Computed values

PBEsol run on WMo2Si6 [C222], -1.5% uniaxial strain along [010] finished: energy difference ΔE with respect to the unstrained lattice = 3.985 meV/atom, applied uniaxial stress (σ > 0 for tension) = -6.428 GPa
PBEsol run on CuGaZn [Pmmm, No. 47], constrained to the CuGaAl lattice finished: average nearest-neighbour interatomic distance = 2.498 Å, average distance from the Zn site to its 4 nearest neighbors = 2.507 Å
PBE+D3 run on Se [P3_121, No. 152], (0001)-plane biaxial strain: -1.5% finished: energy difference ΔE with respect to the unstrained lattice = 1.654 meV/atom, mean in-plane stress (negative in compression) = -0.420 GPa
PBE+U run on Mg2VMn2O8 [Pmn2_1, No. 31] finished: net magnetization = 0.5 Bohr magnetons per atom
r2SCAN run on SnWTe4 [P2/m, No. 10] finished: D_calc = 7.334 g/cc, average nearest-neighbour interatomic distance = 2.768 Å, cell parameter a = 6.542 Å, cell length b = 3.753 Å, length of lattice vector c = 7.515 Å, cell angle beta (conventional cell) = 94.04 degrees
PET-MAD-S 1.6 (machine-learned potential) run on GeSi3 [P2/m, No. 10], (001)-plane biaxial strain: +0.8% finished: energy difference ΔE with respect to the unstrained lattice = 1.528 meV/atom, mean in-plane stress (negative in compression) = 1.454 GPa
HSE06@PBE run on K2PbSnBr6 [P4/mmm, No. 123], constrained to the K2PbSnI6 lattice finished: computed electronic band gap = 2.3 eV
PBEsol run on LaIr3Si2 [P6/mmm, No. 191] finished: DOS within ~0.2 eV of E_F = 0.315 states/eV per atom